Calculated properties

monoclinic yttrium silver tin selenide YAg2SnSe4 in P2/m / r2SCAN meta-GGA / bandwidth of hyperbolic dispersion 0.07 eV / ⟨ε2^inter⟩ (800–2500 nm) 2.1
Rh3PdZn4 in I4/mmm / r2SCAN meta-GGA / volume-normalized absorption cross section of a small nanosphere in water (400–700 nm) 19 μm²/μm³ / volume-normalized absorption cross section of a small nanosphere in water (700–1350 nm) 7.2 μm²/μm³